DFT results

formula	case	method	mean length of the S-Ti bonds to the surface [Å]	mean Bader charge of a molecule's largest adsorbed fragment [e]	change in the cell's dipole moment from the uninhibited surface (positive if its positive end points outward) [e Å]
clean TiN(100) surface	inhibitor layer of hexanethiol (bound by HexSH → C6H13S* + ½ H2), inhibitor coverage 0.6 nm⁻² (molecules), 1.78 nm² cell	r2SCAN+rVV10	2.67	-0.66	-0.15